First-principles data

When an Al atom (bonded to 3 O at 1.73 to 1.84 Å and 1 Al at 2.46 Å; 1.6 Å from the defect's centre; 7.2 Å into the amorphous Al2O3 from the other interface) at an O vacancy (charge 0; 6.7 Å into the amorphous Al2O3 from the interface) in a stack of Al₂O₃/Si(001) is calculated with r2SCAN ΔSCF on HSE06 geometries (remark: atoms' shifts narrowly missed their lab check; one small model of the interface; includes a wider rearrangement of the stack; the frozen core made Al's shifts 12% off in test molecules), the core-level Al 2p binding-energy shift (relative to the mean line inside the amorphous Al2O3 without the defect) is -1.61 eV.
We ran PBEsol ΔSCF on r2SCAN geometries on the complex formed by Al substituting for La and a vacant O site (Al(La)–Va(O)) in hexagonal lanthanum sesquioxide (charge +2, on the O site with 6 La at 2.73 Å and the O site with 4 La at 2.37 to 2.45 Å, atom: Al with 4 O at 1.80 to 1.82 Å, part of the defect) (remark: such values missed their lab check, which had only other elements) and found that its core-level Al 2p binding-energy shift (relative to Al on La's site at charge 0) is 0.09 eV.
We ran r2SCAN ΔSCF on HSE06 geometries on an Al atom (bonded to 5 O at 1.79 to 1.94 Å; 2.3 Å from the defect's centre; 5.5 Å into the amorphous Al2O3 from the other interface) at an O vacancy (charge 0; 4.2 Å into the amorphous Al2O3 from the interface) in a stack of amorphous In₃GaZn₂O₈ with an amorphous Al₂O₃ overlayer (remark: atoms' shifts narrowly missed their lab check; one small model of the interface; the frozen core made Al's shifts 12% off in test molecules) and found that its core-level Al 2p binding-energy shift (relative to the same atom without the defect) is -0.26 eV.
We ran PBEsol ΔSCF on r2SCAN geometries on the complex formed by N substituting for O and Cu in an interstitial position (N(O)–Cuᵢ) in α-aluminum(III) oxide (R-3c, No. 167) (charge 0, atom: Al with 5 O at 1.83 to 2.17 Å and 1 N at 1.85 Å, 1.9 Å from the defect) (remark: such values missed their lab check, which had only other elements) and found that its core-level Al 2p binding-energy shift (relative to the perfect crystal) is -0.50 eV.